DFT results

When WTi$_{2}$Ru$_{5}$ [Fmm2, no. 42] is calculated with HSE06 hybrid DFT (remark: doubtful: it relaxed to a cell whose proportions differ from the given one's by over 8%), the cell volume per atom is 14.2 Å³ per atom.
When CuIn [P63/mmc] is calculated with HSE06 hybrid DFT, the computed electronic band gap is 0.00 eV.